With PET-OMAD-S (machine-learned potential), we obtain for Pt5In [P-62m] a volume of 15.7 Å^3/atom. With PBEsol, we obtain for two-layer pseudowollastonite (CaSiO3) [C2/c] (+2% biaxial strain in the (001) plane, other dimensions held) a static dielectric constant ε_0 of 12.2. Experiment gives unstrained CaSiO3 (α, C2/c) a static permittivity of 6.82 (ceramic, at microwave frequency).